Calculated properties

| compound | space group | method | result | experiment |
|---|---|---|---|---|
| ordered Mg0.75Zn0.25O | Pm-3m | DD-r2SCANH with spin-orbit coupling | computed band gap 5.86 eV | - |
| CaCu2O2 | I41/amd | r2SCAN | computed band gap 1.71 eV | - |
| Y2SnTe | R-3m | r2SCAN | volume 30.3 Å³/atom | - |
| LiSnN | P63mc | r2SCAN+rVV10 | volume 14.9 Å³/atom | - |
| Cu2SiSe3 | Cc | HSE06 | computed least direct gap 1.50 eV; computed band gap with spin-orbit coupling 1.46 eV; density 5.16 g/cm³; energy above competing phases -19 meV/atom | density 5.15 g/cm³ (β, monoclinic) |
| K7AsTeS | P63mc | r2SCAN+rVV10 | density 2.22 g/cm³; energy above competing phases 25 meV/atom; cohesive energy 2.41 eV/atom | - |
| defect chalcopyrite MnGa2S4 | - | r2SCAN | shear modulus 24 GPa; Young's modulus 62 GPa | - |
| BaMn2Co4As4 | I4/mmm | r2SCAN | shear modulus 46 GPa; Young's modulus 118 GPa | - |
| Sb2SiO5 | P21/c | HSE06 | computed band gap 4.20 eV | - |
| HfNi4Ga | F-43m | r2SCAN | volume 12.6 Å³/atom | - |
| La2AlRhO6 | R-3 | r2SCAN | shear modulus 77.1 GPa; Young's modulus 205 GPa | - |
| Ta6In3C4 | P-6m2 | PBEsol | density 12.96 g/cm³; energy above competing phases 24 meV/atom; states at Fermi level 0.36 per eV per atom | - |